Calculated properties

DFT (PBEsol) predicts that the (110) surface of SrCa2Ga in P4/mmm (10.6 Å film) has an electron work function of 2.79 eV. DFT (PBEsol) gives calcium peroxide in Pna2$_{1}$ a volume of 12.3 A^3/atom. SG4 gives a (100)-oriented surface of Ca$_{2}$Zr$_{3}$O$_{8}$ in C2/m (thickness t = 5.2 Å) a theoretical bandgap energy of 3.31 eV. DFT (r2SCAN) predicts that Pt substituting for In (4-fold site) in In3S4 in I41/amd (1 in 12) has a density of electronic states g(E) within roughly 0.4 eV on either side of the Fermi level of 0.164 states/eV per atom. DFT (r2SCAN) predicts that substitutional arsenic on the oxygen site (As$_\text{O}$) in vanadyl difluoride in P2$_{1}$/c (1 in every 8 substituted) has a ⟨d$_{NN}$⟩ at the dopant site of 1.671 Å and a change in average atomic volume of 7.566 %. DFT (r2SCAN) gives Ag substituting for Hg (site 2 of 4) in Hg8STe7 in Fmm2 (1 in 16) a substitution energy of 0.47 eV. r2SCAN+SOC predicts that a (010)-oriented surface of ScZr$_{2}$P in Cmcm (thickness t = 10.4 Å) has a density of electronic states g(E) within roughly 0.2 eV on either side of the Fermi level of 1.033 states/eV per atom. DFT (PBEsol) gives the (110) surface of Mg2Pd3Zn in P4/mmm (4.2 Å film) an electron work function of 4.12 eV. DFT (PBEsol) predicts that Mo substituting for W in K2WCl4Br2 in I4/m (1 in 4) (remark: doubtful: the cells may be in different spin or electronic states, so their differences needn't come from the stated change) has a density of electronic states g(E) within roughly 0.4 eV on either side of the Fermi level of 0.386 states/eV per atom. MACE-MPA-0 (machine-learned potential) predicts that substitutional germanium on the nitrogen site (Ge$_\text{N}$) (next to 3 Zr) in Zr$_{3}$Si$_{3}$N$_{8}$ in R3 (1 in every 16 substituted) has a substitution energy of 4.70 eV. DFT (r2SCAN) predicts that S substituting for O in Ba2ZrSnO6 in I4/mmm (1 in 18) has a substitution energy of 3.82 eV. v2-sregTM predicts that a (100)-oriented surface of Zr$_{2}$PtSi$_{2}$ in P4/mbm (thickness t = 9.5 Å) has an electron work function of 3.62 eV. DFT (r2SCAN) gives a (110)-oriented surface of Ti$_{8}$N$_{3}$O$_{2}$ in C2/m (thickness t = 5.0 Å) an electron work function of 3.53 eV. DFT (r2SCAN) predicts that a (10-10)-oriented surface of Mn$_{2}$Rh$_{3}$Sb in P-3m1 (thickness t = 11.3 Å) (remark: doubtful: it includes the strain energy of another functional's geometry) has a surface energy σ of 1.76 J m⁻². PBEsol+D3(BJ) gives a (010)-oriented surface of Al$_{2}$Si$_{2}$O$_{7}$ in P2$_{1}$/c (thickness t = 14.0 Å) an electron affinity (EA) of 3.58 eV. DFT (PBEsol) predicts that the (110) surface of Ti3GaC in C2/m (11.8 Å film) has a surface energy σ of 2.59 J m⁻². r2SCAN+rVV10 gives substitutional hafnium on the yttrium site (Hf$_\text{Y}$) in YAG (yttrium aluminum garnet) (1 in every 12 substituted) a substitution energy of 2.65 eV. r2SCAN+SOC predicts that neutral interstitial yttrium (Y$_\text{i}$) in Y$_{2}$ScGaN$_{4}$ in C2/m (32-atom supercell, elemental reference states) has a defect formation enthalpy ΔH$_{f}$ of 3.73 eV. TASK gives a nanosheet of PbZnTe$_{2}$ in P3m1 (1 ML) (remark: doubtful) an IP of 5.77 eV. hybrid DFT (HSE06) predicts that NaLi$_{5}$Te$_{2}$F$_{2}$ in I4/mmm has a theoretical bandgap energy of 3.64 eV. rev-vdW-DF2 predicts that neutral antisite tellurium on the antimony sublattice (Te$_\text{Sb}$) (site 3 of 3) in Sb$_{3}$AsTe$_{3}$ in C2/m (42-atom supercell, elemental reference states) (remark: doubtful: it includes the strain energy of another functional's geometry) has a defect formation enthalpy ΔH$_{f}$ of 0.93 eV. DFT (r2SCAN) predicts that a neutral palladium vacancy defect (Vac$_\text{Pd}$) (10-fold site) in Pd$_{6}$Sn$_{2}$P in P31m (27-atom supercell, elemental reference states) has a defect formation enthalpy ΔH$_{f}$ of 1.15 eV. r2SCAN+SOC predicts that a (010)-oriented surface of CsSnSb in C2/m (thickness t = 8.9 Å) has an IP of 3.61 eV. SevenNet-l3i5 (machine-learned potential) predicts that Hg$_{2}$Zn$_{3}$Te$_{5}$ in Cm has a compression modulus of 39 GPa.